Computed values

ordered Ge0.5Si0.5C [R3m], (0001) biaxial strain, ε_∥ = +3%, ε_⊥ = 0; GFN1-xTB (tight binding); elastic strain energy 27.70 meV/atom; avg. in-plane stress (+ = tension) 11.33 GPa